Simulation summary

RPBE run on S_Ni substitutional defect at the (110) twin boundary in MnP-type NiSi, one solute per 0.68 nm² of boundary area (remark: not checked against measurements) finished: E_seg at the most stable segregation site, relative to a substitutional site in bulk NiSi (negative if bound) = -0.50 eV